| Formula | Space group | System | experiment | Method | Remark | Calculated band gap [eV] |
|---|---|---|---|---|---|---|
| Nb$_2$TiAlC$_2$ | P6$_3$mc, No. 186 | - | - | MS2 | - | 0.00 |
| Na$_2$SrPbCl$_6$ | R3, No. 146 | - | - | r2SCAN | - | 4.79 |
| rock-salt BaTe | Fm-3m | - | - | GW (G0W0 from PBE) | - | 2.48 |
| Ba$_2$Sn$_3$O$_8$ | C2/m, No. 12 | (001)-plane biaxial strain: -1.5% | - | HSE06 | - | 3.96 |
| CaCuAl | P-62m, No. 189 | - | - | mBEEF | - | 0.00 |
| Lu2Pd2Si | Immm | - | - | r2SCAN | - | 0.00 |
| Ba2LaTaO6 | C2/m | at 10 GPa | - | HSE06 | - | 5.21 |
| Cd3MoN4 | Pmn21 | - | - | HSE06 | - | 2.45 |
| Sr$_2$AgZn | Amm2, No. 38 | - | - | r²SCAN+D3(BJ) | - | 0.00 |
| radium selenide | Fm-3m, No. 225 | same cell size and shape as RaTe | - | HSE06 | - | 2.64 |
| zinc-blende PbTe | F-43m | - | PbTe (phase not stated): band gap = 0.3 eV (thermal gap from high-temperature conductivity, approximate, intrinsic conductivity slope) | BLYP | - | 0.74 |
| Ta2NbGeSi5 | C2 | - | - | OFR2 | - | 0.00 |
| ZrTe2 | P21/m | - | - | LDA | doubtful: the gap is so narrow that the bands may be crossed or inverted | 0.05 |
| PrMnSi | P4/nmm, No. 129 | same cell size and shape as PrRhSi | - | PBEsol+DMFT | 4f levels left out | 0.00 |
| InGa4Sb5 | R3m | +2.4% biaxial strain in the (0001) plane, other dimensions held | - | LDA | - | 0.00 |
| CsTlGeCl5Br | Imm2 | - | - | DD-RSH-CAM | - | 4.33 |
| VAgZn$_2$ | P4/mmm, No. 123 | same cell size and shape as VAgAl$_2$ | - | HISS+SOC | - | 0.00 |
| YGaAl$_2$N$_4$ | Pmm2, No. 25 | under uniaxial strain of +3.6% in the [010] direction | - | DD-r²SCANH | - | 3.76 |
| RbScTe$_2$ | P6$_3$/mmc, No. 194 | - | - | HSE06 | - | 1.68 |
| ZnCdSn2P3As | P1 | +1% biaxial strain in the (001) plane | - | LDA+U | - | 0.23 |
| InAlPAs | P3m1, No. 156 | under uniaxial strain of -4.5% in the [1-100] direction | - | HSE06 | - | 1.70 |
| LaAuGa$_2$ | R-3m, No. 166 | - | - | vdW-DF2 | - | 0.00 |
| Sr$_2$CuAg$_3$Te$_4$ | C222, No. 21 | - | - | r²SCAN0 | - | 2.18 |
| rock-salt NbC | Fm-3m | -1% biaxial strain in the (110) plane | unstrained NbC (NaCl type, Fm-3m): band gap = 0 eV (a metal, no gap) | PBEsol+DMFT | - | 0.00 |